Simulation summary

| Compound | Symmetry | Method | Result | measured |
|---|---|---|---|---|
| Ti₅Fe | P4/mmm, No. 123 | MACE-MPA-0 (machine-learned potential) | VRH shear modulus G 45.76 GPa; Young's modulus (Voigt–Reuss–Hill average) 124.0 GPa; elastic modulus C11 217.0 GPa; elastic modulus C12 91.25 GPa; elastic modulus C13 120.0 GPa; elastic modulus C33 182.2 GPa | - |
| AgAl3Bi2Te2 | P-4m2 | PBEsol | VRH shear modulus G 19.24 GPa; Young's modulus (Voigt–Reuss–Hill average) 50.66 GPa; elastic modulus C11 76.47 GPa; elastic modulus C12 23.94 GPa; elastic modulus C13 37.51 GPa; elastic modulus C33 63.66 GPa | - |
| LiBaSb | P4/nmm | PBEsol | VRH shear modulus G 20.93 GPa; Young's modulus (Voigt–Reuss–Hill average) 51.70 GPa; elastic modulus C11 65.02 GPa; elastic modulus C12 14.97 GPa; elastic modulus C13 20.81 GPa; elastic modulus C33 50.26 GPa | - |
| Pb₄Se₂STe | Cmmm, No. 65 | MACE-MPA-0 (machine-learned potential) | VRH shear modulus G 21.71 GPa; Young's modulus (Voigt–Reuss–Hill average) 55.69 GPa; maximum zone-centre vibrational frequency of the computational cell 162.3 cm-1; ν_VRH 0.283; longitudinal acoustic velocity (polycrystalline average) 3.045 km/s; transverse wave speed cT in a polycrystalline solid 1.675 km/s | - |
| Sc6InN7 | R-3 | PET-OMat-S (machine-learned potential) | VRH shear modulus G 134.7 GPa; Young's modulus (Voigt–Reuss–Hill average) 326.1 GPa; elastic modulus C11 375.8 GPa; elastic modulus C12 98.85 GPa; elastic modulus C13 87.60 GPa; elastic modulus C33 387.8 GPa | - |
| chalcopyrite CuInS2 | I-42d | PBEsol | VRH shear modulus G 26.54 GPa; Young's modulus (Voigt–Reuss–Hill average) 71.29 GPa; elastic modulus C11 96.17 GPa; elastic modulus C12 64.72 GPa; elastic modulus C13 65.77 GPa; elastic modulus C33 97.14 GPa | - |
| Ag2CuAsS4 | I-42m | PBEsol | VRH shear modulus G 21.23 GPa; Young's modulus (Voigt–Reuss–Hill average) 57.95 GPa; elastic modulus C11 83.90 GPa; elastic modulus C12 58.62 GPa; elastic modulus C13 65.70 GPa; elastic modulus C33 103.0 GPa | - |
| Pb2Sn2SeSTe2 | Pm | PBEsol | VRH shear modulus G 27.35 GPa; Young's modulus (Voigt–Reuss–Hill average) 68.50 GPa; formation energy referenced to the P21/m phases of PbSnSTe and PbSnSeTe 2.603 meV per atom; ν_VRH 0.253; longitudinal acoustic velocity (polycrystalline average) 3.366 km/s; transverse wave speed cT in a polycrystalline solid 1.937 km/s | - |
| Li₂CuRh₃S₆ | R3̄, No. 148 | PET-OMat-S (machine-learned potential) | VRH shear modulus G 25.95 GPa; Young's modulus (Voigt–Reuss–Hill average) 70.74 GPa; maximum zone-centre vibrational frequency of the computational cell 356.3 cm-1; ν_VRH 0.363; longitudinal acoustic velocity (polycrystalline average) 4.851 km/s; transverse wave speed cT in a polycrystalline solid 2.250 km/s | - |
| double perovskite Ba₂ScSbO₆ | - | PET-OMAD-S (machine-learned potential) | VRH shear modulus G 91.67 GPa; Young's modulus (Voigt–Reuss–Hill average) 227.0 GPa; elastic modulus C11 263.2 GPa; elastic modulus C12 85.16 GPa; elastic modulus C44 93.48 GPa; ν_VRH 0.238 | - |
| HfCrC | P3m1 | MACE-MPA-0 (machine-learned potential) | VRH shear modulus G 75.60 GPa; Young's modulus (Voigt–Reuss–Hill average) 197.2 GPa; elastic modulus C11 298.2 GPa; elastic modulus C12 99.75 GPa; elastic modulus C13 111.6 GPa; elastic modulus C33 269.8 GPa | - |
| BaScHg₂Al₂ | P3̄m1, No. 164 | SevenNet-l3i5 (machine-learned potential) | VRH shear modulus G 17.61 GPa; Young's modulus (Voigt–Reuss–Hill average) 47.32 GPa; elastic modulus C11 93.32 GPa; elastic modulus C12 48.05 GPa; elastic modulus C13 34.36 GPa; elastic modulus C33 55.73 GPa | - |
| Nb₅Sn | Cmmm, No. 65 | MACE-MPA-0 (machine-learned potential) | VRH shear modulus G 50.53 GPa; Young's modulus (Voigt–Reuss–Hill average) 138.5 GPa; ν_VRH 0.371; longitudinal acoustic velocity (polycrystalline average) 5.338 km/s; transverse wave speed cT in a polycrystalline solid 2.420 km/s; Debye temperature ΘD from the average sound velocity 306.0 K | - |
| RbK₂AgO₂ | I4/mmm, No. 139 | PET-OMat-S (machine-learned potential) | VRH shear modulus G 5.40 GPa; Young's modulus (Voigt–Reuss–Hill average) 15.23 GPa; elastic modulus C11 48.77 GPa; elastic modulus C12 10.57 GPa; elastic modulus C13 18.85 GPa; elastic modulus C33 60.61 GPa | - |
| Pb₄GeSe₂Te₃ | R3m, No. 160 | PBEsol | VRH shear modulus G 31.18 GPa; Young's modulus (Voigt–Reuss–Hill average) 77.53 GPa; elastic modulus C11 89.74 GPa; elastic modulus C12 21.98 GPa; elastic modulus C13 38.57 GPa | - |
| Au2ZnSiSe2S2 | C2 | r2SCAN | VRH shear modulus G 16.70 GPa; Young's modulus (Voigt–Reuss–Hill average) 44.21 GPa; ν_VRH 0.323; longitudinal acoustic velocity (polycrystalline average) 3.151 km/s; transverse wave speed cT in a polycrystalline solid 1.610 km/s; Debye temperature ΘD from the average sound velocity 189.2 K | - |
| Ba₂Ag₂AsBi | P6̄m2, No. 187 | PET-MAD-S 1.6 (machine-learned potential) | VRH shear modulus G 25.95 GPa; Young's modulus (Voigt–Reuss–Hill average) 64.43 GPa; elastic modulus C11 90.91 GPa; elastic modulus C12 32.93 GPa; elastic modulus C13 21.48 GPa; elastic modulus C33 55.22 GPa | - |
| PbF₂ (lead(II) fluoride) | P4₂/mnm, No. 136 | PBEsol | VRH shear modulus G 11.95 GPa; Young's modulus (Voigt–Reuss–Hill average) 33.57 GPa; E − E_fluorite 74.09 meV per atom; ν_VRH 0.405 | PbF2 (fluorite, Fm-3m): shear modulus = 22.43 GPa (single crystal, 298 K, Hill average of single-crystal constants, resonance), Poisson's ratio = 0.333 (300 K, Hill average of single-crystal elastic constants, ultrasonic pulse); PbF2 (β, Fm-3m): Young's modulus = 60.6 GPa |
| AuPSe₄ | P1̄, No. 2 | PET-OMat-S+D3(BJ) (machine-learned potential) | VRH shear modulus G 9.25 GPa; Young's modulus (Voigt–Reuss–Hill average) 23.65 GPa; ν_VRH 0.279 | - |
| K₂AcSbSe₄ | P2/m, No. 10 | PET-OMat-S (machine-learned potential) | VRH shear modulus G 17.90 GPa; Young's modulus (Voigt–Reuss–Hill average) 44.97 GPa; ν_VRH 0.257; longitudinal acoustic velocity (polycrystalline average) 3.407 km/s; transverse wave speed cT in a polycrystalline solid 1.950 km/s; Debye temperature ΘD from the average sound velocity 201.6 K | - |
| BeAu2SiTe4 | I-4 | PET-OMat-S (machine-learned potential) | VRH shear modulus G 20.49 GPa; Young's modulus (Voigt–Reuss–Hill average) 54.29 GPa; elastic modulus C11 72.41 GPa; elastic modulus C12 42.42 GPa; elastic modulus C13 43.64 GPa; elastic modulus C33 61.76 GPa | - |
| Co₄Sb₃AsS₄ | P1, No. 1 | PET-OMat-S+D3(BJ) (machine-learned potential) | VRH shear modulus G 87.61 GPa; Young's modulus (Voigt–Reuss–Hill average) 216.3 GPa; maximum zone-centre vibrational frequency of the computational cell 380.6 cm-1; formation energy referenced to the Pca21 phases of CoAsS and CoSbS 16.83 meV per atom; ν_VRH 0.234; longitudinal acoustic velocity (polycrystalline average) 5.944 km/s | - |
| Mg₄HgSTe₄ | R3m, No. 160 | PET-OMAD-S (machine-learned potential) | VRH shear modulus G 11.92 GPa; Young's modulus (Voigt–Reuss–Hill average) 32.45 GPa; elastic modulus C11 57.60 GPa; elastic modulus C12 31.53 GPa; elastic modulus C13 26.02 GPa; elastic modulus C33 67.22 GPa | - |
| CsSnO₆I | P312, No. 149 | SevenNet-0 (machine-learned potential) | VRH shear modulus G 16.64 GPa; Young's modulus (Voigt–Reuss–Hill average) 42.92 GPa; elastic modulus C11 115.7 GPa; elastic modulus C12 57.69 GPa; elastic modulus C13 10.28 GPa; elastic modulus C33 24.29 GPa | - |